When Se3TeZn4 [R3m] is calculated with r²SCAN and r²SCAN+rVV10, the optical permittivity ε_opt is 6.83, the ionic part of the relative permittivity is 2.93, the refractive index is 2.61, the birefringence is 0.006, the reflectance R (hν < E_g) is 0.199 and the optical polarizability is 30.0 Å³ per formula unit. When strontium nitride iodide (Sr2NI) [R-3m] is calculated with r²SCAN and r²SCAN+rVV10, the optical permittivity ε_opt is 5.04, the ionic part of the relative permittivity is 8.58, the refractive index is 2.24, the birefringence is 0.002, the reflectance R (hν < E_g) is 0.147 and the optical polarizability is 14.6 Å³ per formula unit. When As3CuSn2 [Cc] (at a temperature of 600 K) is calculated with r²SCAN+rVV10 (remark: metallic, and in good metals electrons carry most of the heat; the lattice part leaves out scattering by electrons, so may be too high), the grain-interior phonon thermal conductivity parallel to a at 100 nm grain size is 3.0 W/m·K, the b-axis lattice thermal conductivity of a single 100 nm grain is 2.9 W/m·K and the phonon thermal conductivity in the c direction inside one 100 nm grain is 3.0 W/m·K. We ran r²SCAN+rVV10 on elpasolite cesium silver antimony chloride and found that its rms atomic displacement of cesium per Cartesian direction at 298 K is 0.180 Å, its rms atomic displacement of silver per Cartesian direction at 298 K is 0.128 Å, its rms atomic displacement of antimony per Cartesian direction at 298 K is 0.113 Å and its rms atomic displacement of chlorine per Cartesian direction at 298 K is 0.191 Å. When cesium hexachlorotungstate(V) (CsWCl6) [C2/c] is calculated with r²SCAN+U+rVV10 (remark: without LO-TO splitting), the highest phonon wavenumber at q = 0 (without LO–TO splitting) is 375 1/cm. When electrons as charge carriers in IrSbSe [Pca2_1] is calculated with HSE06 with spin–orbit coupling, the thermopower at 600 K for a doping level of 1e+18 cm⁻³ is -532 uV/K, the thermopower at 600 K for a doping level of 1e+19 cm⁻³ is -336 uV/K, the thermopower at 600 K for a doping level of 1e+20 cm⁻³ is -161 uV/K and the thermopower at 600 K for a doping level of 1e+21 cm⁻³ is -90 uV/K. We ran r²SCAN+U and HSE06 on BaFe4O7Tm [P2_1] and found that its elastic modulus c46 is -2.8 GPa. We ran r2SCAN meta-GGA on AgScSnS4 [Imma] (at 600 K) and found that its cubic-to-harmonic force ratio in percent at classical thermal displacements is 29, its percent of heat-carrying phonon scattering due to four-phonon processes is 18 and its wave-like tunneling share of κ_L in percent is 26.